Relaxed structures from a DFT study of the reaction N-H* + B(OEt)3 → N-B(OEt)2* + EtOH (first ligand exchange) on β-Si3N4(0001) with 6.0 NH2 and 6.0 NH per nm²

They can include metastable forms, forms that only their symmetry keeps from distorting, and reference structures, such as a clean host or a free molecule. Many lattices were held, and may come from another functional. Learned potentials proposed many of the starting structures, and made any amorphous part.

A slab (1 B, 6 C, 60 H, 69 N, 3 O and 45 Si atoms), relaxed in r2SCAN+rVV10 with the first 60 atoms held:
184
Lattice="13.1581 0 0 -6.5791 11.3953 0 0 0 27.5" pbc="T T F"
H 10.907 0.976 6
H 6.859 1.361 6
H 1.971 1.461 6
H 4.328 4.775 6
H 0.28 5.159 6
H 8.55 5.26 6
H -2.251 8.573 6
H 6.859 8.958 6
H 1.971 9.058 6
H 4.546 1.866 6.36
H -0.657 2.727 6.36
H 9.268 3.005 6.359
H -2.033 5.664 6.36
H 5.922 6.525 6.36
H 2.69 6.803 6.359
H 4.546 9.463 6.36
H -0.657 10.323 6.36
H -3.89 10.602 6.359
N 8.772 0 7.197
Si 10.487 0.212 7.197
Si 7.731 1.378 7.197
Si 1.52 2.207 7.197
N -0.203 2.392 7.197
N 4.609 2.426 7.197
N 8.752 2.779 7.197
N 2.193 3.798 7.197
Si 3.908 4.011 7.197
Si 1.152 5.177 7.197
Si 8.099 6.006 7.197
N -1.97 6.225 7.197
N 6.376 6.19 7.197
N 2.173 6.577 7.197
N -4.386 7.597 7.197
Si -2.672 7.809 7.197
Si 7.731 8.975 7.197
Si 1.52 9.804 7.197
N -0.203 9.989 7.197
N 4.609 10.023 7.197
N -4.406 10.375 7.197
N 4.386 0 8.649
N 10.985 1.02 8.649
N 1.97 1.372 8.649
N 6.782 1.406 8.649
Si 5.059 1.591 8.649
Si -1.152 2.42 8.649
Si 9.251 3.586 8.649
N -2.193 3.798 8.649
N 4.406 4.818 8.649
N 0.203 5.205 8.649
N 8.549 5.171 8.649
Si -1.52 5.39 8.649
Si 5.427 6.218 8.649
Si 2.672 7.384 8.649
N 4.386 7.597 8.649
N -2.173 8.617 8.649
N 1.97 8.969 8.649
N 6.782 9.003 8.649
Si 5.059 9.188 8.649
Si -1.152 10.017 8.649
Si -3.908 11.183 8.649
N 8.773 0 10.132
Si 10.494 0.2 10.102
Si 7.739 1.39 10.101
Si 1.505 2.207 10.102
N -0.219 2.391 10.094
N 4.617 2.413 10.094
N 8.759 2.792 10.094
N 2.193 3.798 10.132
Si 3.914 3.998 10.101
Si 1.159 5.189 10.101
Si 8.085 6.007 10.102
N -1.962 6.212 10.094
N 6.36 6.191 10.095
N 2.182 6.59 10.094
N -4.386 7.598 10.133
Si -2.665 7.798 10.102
Si 7.738 8.988 10.102
Si 1.505 9.804 10.101
N -0.219 9.989 10.093
N 4.618 10.01 10.095
N -4.399 10.389 10.094
N 4.387 0 11.645
N 10.991 1.001 11.555
N 1.951 1.374 11.556
N 6.795 1.419 11.555
Si 5.076 1.586 11.554
Si -1.165 2.408 11.555
Si 9.244 3.601 11.556
N 10.964 3.798 11.646
N 4.413 4.801 11.554
N 0.214 5.217 11.555
N 8.531 5.174 11.556
Si -1.506 5.384 11.555
Si 5.417 6.208 11.557
Si 2.667 7.401 11.554
N -2.165 8.598 11.556
N 1.949 8.972 11.554
N 6.796 9.02 11.557
Si 5.075 9.187 11.559
Si -1.162 10.005 11.555
Si -3.911 11.197 11.556
N 4.387 7.598 11.652
N -0.156 2.429 12.935
N 4.559 2.449 12.936
N 8.752 2.724 12.938
N -2.015 6.247 12.939
N 6.423 6.218 12.94
N 2.181 6.513 12.93
N -0.159 10.02 12.937
N 4.556 10.05 12.941
N -4.398 10.32 12.939
Si 10.472 0.231 13.02
Si 7.723 1.363 13.018
Si 1.536 2.207 13.017
Si 3.896 4.022 13.012
Si 1.145 5.157 13.015
Si 8.118 6.007 13.019
Si -2.677 7.822 13.019
Si 7.729 8.959 13.017
Si 1.535 9.804 13.021
N 2.193 3.795 13.182
N -4.381 7.596 13.18
N 2.19 11.394 13.187
H 4.135 1.816 13.616
H 9.517 2.666 13.614
H -0.489 3.118 13.611
H -2.442 5.614 13.617
H 2.94 6.462 13.61
H 6.096 6.912 13.614
H 4.105 9.415 13.604
H -3.636 10.269 13.617
H -0.495 10.707 13.614
N 10.917 1.156 14.405
N 6.713 1.297 14.419
N 2.091 1.372 14.427
N 4.339 4.923 14.423
N 0.147 5.095 14.426
N 8.68 5.175 14.425
N -2.228 8.722 14.427
N 2.096 8.95 14.403
N 6.721 8.88 14.412
H 1.784 0.415 14.545
H 11.897 1.387 14.497
H 6.044 2.044 14.546
H 5.324 5.122 14.545
H -0.529 5.839 14.543
H 1.798 7.99 14.511
H -1.243 8.926 14.541
H 6.001 9.58 14.526
H 8.378 4.219 14.556
H 10.529 0.855 15.29
H 7.201 1.081 15.278
H 1.997 1.902 15.284
H 3.926 4.562 15.274
H 0.655 4.92 15.284
H 8.624 5.707 15.283
H -2.639 8.386 15.288
H 7.193 8.703 15.289
H 2.126 9.436 15.29
H 4.334 7.679 15.514
H 6.297 11.163 16.222
H 0.228 10.319 16.387
C 4.428 7.815 16.596
H 6.397 6.948 16.673
O 4.896 9.15 16.841
H 8.663 0.534 16.908
H -0.51 1.356 16.973
H 5.087 5.816 17.03
H 3.438 7.682 17.045
C 12.561 0.277 17.139
C 5.43 6.843 17.173
B 4.07 10.18 17.16
O 2.717 9.989 17.275
O 11.165 0.033 17.368
C 0.421 10.636 17.416
C 1.853 11.091 17.579
H 6.311 0.056 17.652
H 1.302 0.083 18.121
H 0.206 9.796 18.082
H 5.57 7.016 18.244
C -6.327 11.237 18.313
H 6.748 10.16 18.469
H 8.63 0.038 18.601
H -0.057 0.355 19.227

A slab (1 B, 4 C, 54 H, 69 N, 2 O and 45 Si atoms), relaxed in r2SCAN+rVV10 with the first 60 atoms held:
175
Lattice="13.1581 0 0 -6.5791 11.3953 0 0 0 27.5" pbc="T T F"
H 10.907 0.976 6
H 6.859 1.361 6
H 1.971 1.461 6
H 4.328 4.775 6
H 0.28 5.159 6
H 8.55 5.26 6
H -2.251 8.573 6
H 6.859 8.958 6
H 1.971 9.058 6
H 4.546 1.866 6.36
H -0.657 2.727 6.36
H 9.269 3.005 6.359
H -2.033 5.664 6.36
H 5.922 6.525 6.36
H 2.689 6.803 6.359
H 4.546 9.463 6.36
H -0.657 10.323 6.36
H -3.89 10.602 6.359
N 8.772 0 7.197
Si 10.487 0.212 7.197
Si 7.731 1.379 7.197
Si 1.52 2.207 7.197
N -0.203 2.392 7.197
N 4.609 2.426 7.197
N 8.752 2.779 7.197
N 2.193 3.798 7.197
Si 3.908 4.011 7.197
Si 1.152 5.177 7.197
Si 8.099 6.006 7.197
N -1.97 6.225 7.197
N 6.376 6.191 7.197
N 2.173 6.577 7.197
N -4.386 7.597 7.197
Si -2.672 7.809 7.197
Si 7.731 8.975 7.197
Si 1.52 9.804 7.197
N -0.203 9.989 7.197
N 4.609 10.023 7.197
N -4.406 10.375 7.197
N 4.386 0 8.649
N 10.985 1.02 8.649
N 1.97 1.372 8.649
N 6.783 1.406 8.649
Si 5.059 1.591 8.649
Si -1.152 2.42 8.649
Si 9.251 3.586 8.649
N -2.193 3.799 8.649
N 4.406 4.818 8.649
N 0.203 5.205 8.649
N 8.549 5.171 8.649
Si -1.52 5.389 8.649
Si 5.427 6.218 8.649
Si 2.672 7.384 8.649
N 4.386 7.597 8.649
N -2.173 8.617 8.649
N 1.97 8.969 8.649
N 6.782 9.003 8.649
Si 5.059 9.188 8.649
Si -1.152 10.017 8.649
Si -3.908 11.183 8.649
Si 10.491 0.201 10.098
Si 7.739 1.389 10.099
Si 1.506 2.208 10.102
N -0.218 2.395 10.094
N 4.613 2.412 10.092
N 8.761 2.792 10.094
N 2.192 3.8 10.133
Si 3.913 3.998 10.099
Si 1.159 5.19 10.103
Si 8.086 6.007 10.101
N -1.961 6.211 10.095
N 6.36 6.19 10.095
N 2.183 6.591 10.096
N -4.386 7.597 10.13
Si -2.665 7.796 10.102
Si 7.739 8.987 10.1
Si 1.505 9.802 10.105
N -0.22 9.985 10.095
N 4.617 10.01 10.094
N -4.401 10.39 10.094
N 2.193 11.391 10.123
N 10.99 1.006 11.547
N 6.792 1.423 11.545
Si 5.076 1.582 11.55
N 1.949 1.376 11.556
Si -1.163 2.41 11.555
Si 9.244 3.602 11.557
N -2.194 3.799 11.649
N 4.412 4.8 11.555
N 0.218 5.226 11.56
N 8.533 5.177 11.555
Si -1.505 5.387 11.558
Si 5.418 6.205 11.556
Si 2.669 7.4 11.558
N -2.171 8.598 11.556
N 1.943 8.967 11.569
N 6.796 9.015 11.555
Si 5.077 9.186 11.552
Si -1.167 10.004 11.554
Si -3.914 11.199 11.555
N -2.197 11.393 11.641
N 4.388 7.598 11.654
N -0.161 2.417 12.939
N 4.567 2.443 12.932
N 8.736 2.737 12.939
N 6.422 6.217 12.939
N -2.018 6.251 12.939
N -0.17 10.018 12.94
N 4.568 10.062 12.93
N -4.406 10.323 12.939
Si 10.465 0.237 13.006
Si 7.712 1.369 13.014
Si 1.534 2.207 13.02
Si 3.901 4.008 13.009
Si 1.147 5.159 13.021
Si 8.119 6.006 13.019
N 2.201 6.515 12.95
Si -2.681 7.825 13.021
Si 7.724 8.96 13.017
Si 1.521 9.83 13.021
N 8.766 0.011 13.124
N 2.195 3.797 13.18
N 8.77 7.597 13.184
H 4.172 1.809 13.627
H 9.489 2.685 13.627
H -0.505 3.087 13.628
H -2.432 5.617 13.624
H 3.003 6.375 13.571
H 6.088 6.902 13.619
H 4.197 9.428 13.632
H -3.643 10.27 13.617
H -0.512 10.702 13.618
H 2.035 7.988 14.325
N 10.88 1.124 14.426
N 6.737 1.252 14.422
N 2.098 1.377 14.427
N 4.355 4.905 14.418
N 0.144 5.096 14.426
N 8.677 5.176 14.429
N -2.244 8.727 14.427
N 6.716 8.892 14.426
H 1.795 0.42 14.55
H 5.344 5.098 14.524
N 2.021 8.997 14.456
H 11.856 1.316 14.604
H 8.367 4.223 14.564
H -0.516 5.851 14.555
H -1.263 8.936 14.565
H 6.087 9.672 14.574
H 6.097 1.991 14.667
H 7.201 0.831 15.219
H 4.128 7.595 15.248
H 10.392 0.798 15.252
H 2.016 1.905 15.286
H 3.956 4.542 15.275
H 0.643 4.892 15.282
H 8.62 5.714 15.284
H -2.677 8.405 15.282
H 7.224 8.672 15.274
B 2.384 9.489 15.739
O 2.021 10.761 16.141
H 2.903 6.747 16.201
C 3.691 7.512 16.251
O 3.122 8.758 16.642
H 8.937 1.924 16.758
H 5.22 6.179 16.959
C 4.756 7.125 17.249
H 5.534 7.893 17.281
H 3.582 11.213 17.429
C 2.486 11.258 17.398
H 7.482 1.318 17.567
C 8.574 1.283 17.568
H 2.118 10.616 18.207
H 4.336 7.019 18.252
H 8.929 1.693 18.516

A slab (1 B, 4 C, 54 H, 69 N, 2 O and 45 Si atoms), relaxed in r2SCAN+rVV10 with the first 60 atoms held:
175
Lattice="13.1581 0 0 -6.5791 11.3953 0 0 0 27.5" pbc="T T F"
H 10.907 0.976 6
H 6.859 1.361 6
H 1.971 1.461 6
H 4.328 4.775 6
H 0.28 5.159 6
H 8.55 5.26 6
H -2.251 8.573 6
H 6.859 8.958 6
H 1.971 9.058 6
H 4.546 1.866 6.36
H -0.657 2.727 6.36
H 9.269 3.005 6.359
H -2.033 5.664 6.36
H 5.922 6.525 6.36
H 2.689 6.803 6.359
H 4.546 9.463 6.36
H -0.657 10.323 6.36
H -3.89 10.602 6.359
N 8.772 0 7.197
Si 10.487 0.212 7.197
Si 7.731 1.379 7.197
Si 1.52 2.207 7.197
N -0.203 2.392 7.197
N 4.609 2.426 7.197
N 8.752 2.779 7.197
N 2.193 3.798 7.197
Si 3.908 4.011 7.197
Si 1.152 5.177 7.197
Si 8.099 6.006 7.197
N -1.97 6.225 7.197
N 6.376 6.191 7.197
N 2.173 6.577 7.197
N -4.386 7.597 7.197
Si -2.672 7.809 7.197
Si 7.731 8.975 7.197
Si 1.52 9.804 7.197
N -0.203 9.989 7.197
N 4.609 10.023 7.197
N -4.406 10.375 7.197
N 4.386 0 8.649
N 10.985 1.02 8.649
N 1.97 1.372 8.649
N 6.783 1.406 8.649
Si 5.059 1.591 8.649
Si -1.152 2.42 8.649
Si 9.251 3.586 8.649
N -2.193 3.799 8.649
N 4.406 4.818 8.649
N 0.203 5.205 8.649
N 8.549 5.171 8.649
Si -1.52 5.389 8.649
Si 5.427 6.218 8.649
Si 2.672 7.384 8.649
N 4.386 7.597 8.649
N -2.173 8.617 8.649
N 1.97 8.969 8.649
N 6.782 9.003 8.649
Si 5.059 9.188 8.649
Si -1.152 10.017 8.649
Si -3.908 11.183 8.649
Si 10.491 0.2 10.099
Si 7.74 1.389 10.098
Si 1.505 2.208 10.102
N -0.219 2.394 10.095
N 4.613 2.413 10.092
N 8.762 2.791 10.094
N 2.191 3.799 10.131
Si 3.912 3.997 10.098
Si 1.158 5.19 10.102
Si 8.086 6.007 10.101
N -1.962 6.211 10.095
N 6.36 6.19 10.094
N 2.182 6.591 10.095
N -4.386 7.597 10.131
Si -2.664 7.797 10.102
Si 7.739 8.987 10.1
Si 1.506 9.802 10.106
N -0.219 9.985 10.095
N 4.617 10.009 10.095
N -4.4 10.39 10.094
N 2.193 11.392 10.124
N 6.793 1.423 11.543
N 4.385 -0.001 11.641
N 10.99 1.003 11.551
N 1.949 1.375 11.556
Si 5.077 1.584 11.55
Si -1.164 2.407 11.557
Si 9.244 3.601 11.557
N 10.964 3.798 11.649
N 4.41 4.8 11.552
N 0.216 5.225 11.558
N 8.531 5.176 11.555
Si -1.506 5.385 11.557
Si 5.418 6.204 11.555
Si 2.669 7.399 11.556
N -2.169 8.598 11.556
N 1.944 8.967 11.57
N 6.796 9.016 11.555
Si 5.076 9.184 11.554
Si -1.165 10.004 11.555
Si -3.911 11.199 11.554
N 4.388 7.596 11.652
N -0.163 2.413 12.941
N 4.567 2.447 12.932
N 8.738 2.734 12.938
N 6.421 6.217 12.939
N -2.019 6.25 12.939
N 2.197 6.515 12.948
N -0.168 10.019 12.94
N 4.561 10.055 12.933
N -4.401 10.322 12.937
Si 10.466 0.232 13.011
Si 7.713 1.367 13.012
Si 1.533 2.205 13.02
Si 3.897 4.011 13.006
Si 1.145 5.158 13.019
Si 8.118 6.006 13.02
Si -2.681 7.824 13.02
Si 7.728 8.961 13.014
Si 1.526 9.827 13.024
N 8.766 0.008 13.128
N 2.191 3.795 13.177
N 8.771 7.597 13.183
H 4.172 1.813 13.627
H 9.489 2.683 13.628
H -0.508 3.081 13.631
H -2.438 5.616 13.621
H 3 6.381 13.57
H 6.085 6.902 13.617
H 4.193 9.423 13.64
H -3.638 10.27 13.615
H -0.506 10.71 13.614
H 1.947 7.969 14.327
N 10.876 1.114 14.436
N 6.731 1.251 14.415
N 2.099 1.376 14.426
N 4.333 4.92 14.411
N 0.144 5.096 14.425
N 8.677 5.176 14.428
N -2.243 8.727 14.426
N 6.722 8.904 14.424
H 1.798 0.419 14.549
H 5.316 5.128 14.535
N 1.997 8.977 14.467
H 11.852 1.301 14.618
H 8.368 4.223 14.565
H -0.523 5.847 14.553
H -1.263 8.942 14.557
H 6.093 9.685 14.559
H 6.096 1.996 14.658
H 7.197 0.831 15.21
H 10.389 0.766 15.254
H 2.016 1.904 15.285
H 3.919 4.568 15.265
H 0.637 4.89 15.284
H 8.622 5.713 15.284
H -2.668 8.4 15.284
H 7.227 8.694 15.276
H 4.758 7.714 15.835
B 2.11 9.426 15.81
H 2.454 6.784 15.87
O 1.938 10.764 16.127
H 4.755 6.239 16.807
C 2.857 7.274 16.767
C 4.372 7.261 16.753
H 9.118 1.837 16.869
O 2.382 8.607 16.883
H 7.442 1.523 17.341
C 2.156 11.19 17.476
C 8.485 1.283 17.567
H 2.473 6.732 17.638
H 4.753 7.82 17.611
H 3.184 10.949 17.772
H 1.491 10.64 18.151
H 8.701 1.634 18.58

A slab (1 B, 4 C, 54 H, 69 N, 2 O and 45 Si atoms), relaxed in r2SCAN+rVV10 with the first 60 atoms held:
175
Lattice="13.1581 0 0 -6.5791 11.3953 0 0 0 27.5" pbc="T T F"
H 10.907 0.976 6
H 6.859 1.361 6
H 1.971 1.461 6
H 4.328 4.775 6
H 0.28 5.159 6
H 8.55 5.26 6
H -2.251 8.573 6
H 6.859 8.958 6
H 1.971 9.058 6
H 4.546 1.866 6.36
H -0.657 2.727 6.36
H 9.269 3.005 6.359
H -2.033 5.664 6.36
H 5.922 6.525 6.36
H 2.689 6.803 6.359
H 4.546 9.463 6.36
H -0.657 10.323 6.36
H -3.89 10.602 6.359
N 8.772 0 7.197
Si 10.487 0.212 7.197
Si 7.731 1.379 7.197
Si 1.52 2.207 7.197
N -0.203 2.392 7.197
N 4.609 2.426 7.197
N 8.752 2.779 7.197
N 2.193 3.798 7.197
Si 3.908 4.011 7.197
Si 1.152 5.177 7.197
Si 8.099 6.006 7.197
N -1.97 6.225 7.197
N 6.376 6.191 7.197
N 2.173 6.577 7.197
N -4.386 7.597 7.197
Si -2.672 7.809 7.197
Si 7.731 8.975 7.197
Si 1.52 9.804 7.197
N -0.203 9.989 7.197
N 4.609 10.023 7.197
N -4.406 10.375 7.197
N 4.386 0 8.649
N 10.985 1.02 8.649
N 1.97 1.372 8.649
N 6.783 1.406 8.649
Si 5.059 1.591 8.649
Si -1.152 2.42 8.649
Si 9.251 3.586 8.649
N -2.193 3.799 8.649
N 4.406 4.818 8.649
N 0.203 5.205 8.649
N 8.549 5.171 8.649
Si -1.52 5.389 8.649
Si 5.427 6.218 8.649
Si 2.672 7.384 8.649
N 4.386 7.597 8.649
N -2.173 8.617 8.649
N 1.97 8.969 8.649
N 6.782 9.003 8.649
Si 5.059 9.188 8.649
Si -1.152 10.017 8.649
Si -3.908 11.183 8.649
Si 10.491 0.201 10.098
Si 7.739 1.389 10.1
Si 1.506 2.208 10.102
N -0.219 2.395 10.094
N 4.614 2.412 10.092
N 8.761 2.792 10.094
N 2.192 3.799 10.132
Si 3.913 3.997 10.099
Si 1.159 5.19 10.103
Si 8.086 6.007 10.101
N -1.96 6.212 10.095
N 6.361 6.19 10.094
N 2.184 6.591 10.095
N -4.386 7.598 10.131
Si -2.664 7.797 10.102
Si 7.739 8.987 10.101
Si 1.504 9.802 10.105
N -0.22 9.986 10.095
N 4.617 10.01 10.094
N -4.401 10.39 10.094
N 2.192 11.391 10.124
N 10.99 1.006 11.547
N 6.793 1.423 11.548
N 1.949 1.376 11.557
Si 5.077 1.583 11.551
Si -1.164 2.41 11.555
Si 9.244 3.602 11.556
N -2.193 3.8 11.649
N 4.413 4.799 11.555
N 0.218 5.227 11.56
N 8.533 5.178 11.555
Si -1.505 5.387 11.558
Si 5.419 6.204 11.555
Si 2.671 7.4 11.555
N -2.17 8.599 11.556
N 1.941 8.966 11.568
N 6.796 9.016 11.555
Si 5.077 9.186 11.552
Si -1.167 10.005 11.555
Si -3.914 11.199 11.556
N -2.197 11.394 11.641
N 4.389 7.598 11.652
N -0.16 2.418 12.938
N 4.567 2.442 12.933
N 8.738 2.737 12.938
N 6.423 6.219 12.938
N -2.018 6.252 12.939
N 2.208 6.51 12.947
N -0.171 10.022 12.94
N 4.565 10.061 12.929
N -4.406 10.323 12.94
Si 10.465 0.236 13.007
Si 7.713 1.371 13.019
Si 1.534 2.207 13.02
Si 3.902 4.007 13.01
Si 1.148 5.159 13.021
Si 8.119 6.007 13.019
Si -2.681 7.825 13.022
Si 7.724 8.96 13.017
Si 1.52 9.828 13.02
N 8.765 0.01 13.136
N 2.196 3.796 13.181
N -4.387 7.598 13.185
H 4.171 1.809 13.627
H 9.49 2.689 13.628
H -0.506 3.086 13.628
H -2.431 5.617 13.624
H 3.014 6.363 13.562
H 6.088 6.903 13.618
H 4.185 9.429 13.63
H -3.643 10.271 13.617
H -0.512 10.706 13.618
H 2.083 7.974 14.279
N 10.885 1.125 14.422
N 6.743 1.264 14.431
N 2.097 1.376 14.427
N 4.358 4.907 14.417
N 0.146 5.098 14.426
N 8.676 5.178 14.429
N -2.242 8.728 14.427
N 6.714 8.893 14.426
N 2.029 8.979 14.439
H 5.346 5.1 14.521
H 1.792 0.42 14.551
H 11.862 1.312 14.599
H 8.369 4.224 14.567
H -0.513 5.855 14.556
H -1.262 8.937 14.565
H 6.082 9.67 14.567
H 6.095 1.995 14.677
H 7.179 0.803 15.22
H 10.401 0.807 15.252
H 2.013 1.905 15.286
H 3.961 4.543 15.275
H 0.645 4.894 15.282
H 8.626 5.716 15.283
H 4.091 7.642 15.292
H -2.676 8.406 15.283
H 7.221 8.678 15.276
B 2.256 9.43 15.766
H 2.895 6.693 16.184
O 1.755 10.646 16.192
C 3.633 7.502 16.279
O 2.973 8.699 16.688
H 5.218 6.241 16.988
H 9.763 1.356 17.189
C 4.694 7.151 17.294
H 5.426 7.96 17.367
H 4.052 11.228 17.511
C 1.906 11.044 17.556
H 7.611 0.265 17.79
C 9.759 0.435 17.779
H 1.884 10.163 18.203
H 4.258 6.99 18.283
H 9.85 0.714 18.833

A slab (1 B, 4 C, 54 H, 69 N, 2 O and 45 Si atoms), relaxed in r2SCAN+rVV10 with the first 60 atoms held:
175
Lattice="13.1581 0 0 -6.5791 11.3953 0 0 0 27.5" pbc="T T F"
H 10.907 0.976 6
H 6.859 1.361 6
H 1.971 1.461 6
H 4.328 4.775 6
H 0.28 5.159 6
H 8.55 5.26 6
H -2.251 8.573 6
H 6.859 8.958 6
H 1.971 9.058 6
H 4.546 1.866 6.36
H -0.657 2.727 6.36
H 9.268 3.005 6.359
H -2.033 5.664 6.36
H 5.922 6.525 6.36
H 2.69 6.803 6.359
H 4.546 9.463 6.36
H -0.657 10.323 6.36
H -3.89 10.602 6.359
N 8.772 0 7.197
Si 10.487 0.212 7.197
Si 7.731 1.378 7.197
Si 1.52 2.207 7.197
N -0.203 2.392 7.197
N 4.609 2.426 7.197
N 8.752 2.779 7.197
N 2.193 3.798 7.197
Si 3.908 4.011 7.197
Si 1.152 5.177 7.197
Si 8.099 6.006 7.197
N -1.97 6.225 7.197
N 6.376 6.19 7.197
N 2.173 6.577 7.197
N -4.386 7.597 7.197
Si -2.672 7.809 7.197
Si 7.731 8.975 7.197
Si 1.52 9.804 7.197
N -0.203 9.989 7.197
N 4.609 10.023 7.197
N -4.406 10.375 7.197
N 4.386 0 8.649
N 10.985 1.02 8.649
N 1.97 1.372 8.649
N 6.782 1.406 8.649
Si 5.059 1.591 8.649
Si -1.152 2.42 8.649
Si 9.251 3.586 8.649
N -2.193 3.798 8.649
N 4.406 4.818 8.649
N 0.203 5.205 8.649
N 8.549 5.171 8.649
Si -1.52 5.39 8.649
Si 5.427 6.218 8.649
Si 2.672 7.384 8.649
N 4.386 7.597 8.649
N -2.173 8.617 8.649
N 1.97 8.969 8.649
N 6.782 9.003 8.649
Si 5.059 9.188 8.649
Si -1.152 10.017 8.649
Si -3.908 11.183 8.649
Si 10.491 0.201 10.099
Si 7.739 1.389 10.099
Si 1.505 2.208 10.102
N -0.219 2.395 10.095
N 4.612 2.412 10.093
N 8.761 2.792 10.094
N 2.192 3.799 10.132
Si 3.912 3.998 10.1
Si 1.158 5.19 10.102
Si 8.086 6.007 10.101
N -1.961 6.212 10.095
N 6.36 6.19 10.095
N 2.183 6.591 10.096
N -4.386 7.598 10.13
Si -2.665 7.797 10.102
Si 7.738 8.987 10.101
Si 1.505 9.802 10.105
N -0.22 9.986 10.095
N 4.616 10.009 10.095
N -4.401 10.39 10.094
N 2.192 11.392 10.122
N 10.991 1.005 11.549
N 6.792 1.423 11.545
N 1.949 1.376 11.557
Si 5.076 1.583 11.551
Si -1.163 2.409 11.556
Si 9.244 3.602 11.557
N -2.194 3.799 11.649
N 4.41 4.8 11.554
N 0.217 5.225 11.559
N 8.533 5.177 11.554
Si -1.505 5.386 11.558
Si 5.418 6.204 11.556
Si 2.669 7.4 11.557
N -2.171 8.599 11.556
N 1.944 8.968 11.568
N 6.795 9.014 11.555
Si 5.076 9.185 11.554
Si -1.167 10.005 11.555
Si -3.915 11.199 11.556
N -2.197 11.394 11.642
N 4.388 7.597 11.654
N -0.161 2.414 12.94
N 4.569 2.445 12.934
N 8.737 2.737 12.939
N 6.422 6.214 12.94
N -2.017 6.252 12.939
N -0.169 10.02 12.94
N 4.566 10.06 12.932
N -4.407 10.322 12.94
Si 10.466 0.236 13.009
Si 7.713 1.369 13.014
Si 1.534 2.206 13.02
Si 3.901 4.01 13.01
Si 1.145 5.158 13.021
Si 8.118 6.005 13.019
N 2.197 6.515 12.95
Si -2.682 7.825 13.02
Si 7.723 8.959 13.017
Si 1.524 9.831 13.02
N 8.767 0.011 13.125
N 2.194 3.796 13.18
N 8.77 7.597 13.183
H 4.174 1.812 13.63
H 9.489 2.686 13.628
H -0.508 3.082 13.63
H -2.435 5.618 13.621
H 2.997 6.383 13.574
H 6.085 6.896 13.621
H 4.198 9.426 13.637
H -3.645 10.271 13.618
H -0.509 10.705 13.617
H 1.989 7.979 14.319
N 10.877 1.121 14.431
N 6.739 1.252 14.424
N 2.099 1.378 14.428
N 4.347 4.91 14.42
N 0.143 5.092 14.425
N 8.682 5.177 14.427
N -2.243 8.726 14.427
N 6.715 8.891 14.426
H 5.334 5.098 14.544
N 2.009 8.989 14.456
H 1.793 0.422 14.555
H 11.853 1.306 14.617
H 8.369 4.227 14.571
H -0.519 5.844 14.561
H -1.262 8.935 14.562
H 6.086 9.67 14.57
H 6.103 1.995 14.669
H 7.212 0.839 15.219
H 10.384 0.784 15.25
H 2.022 1.908 15.286
H 3.928 4.557 15.271
H 0.632 4.867 15.282
H 8.641 5.719 15.28
H -2.674 8.403 15.283
H 7.22 8.672 15.276
H 3.945 7.354 15.582
B 2.283 9.449 15.771
H 2.388 6.715 16.123
O 2.032 10.759 16.137
C 3.25 7.325 16.431
H 8.984 1.883 16.849
O 2.817 8.643 16.751
H 4.253 5.709 17.438
C 2.405 11.201 17.446
H 7.453 1.323 17.541
C 8.541 1.24 17.616
C 3.918 6.728 17.646
H 3.493 11.109 17.566
H 4.788 7.324 17.934
H 1.945 10.555 18.202
H 3.227 6.7 18.493
H 8.845 1.615 18.597
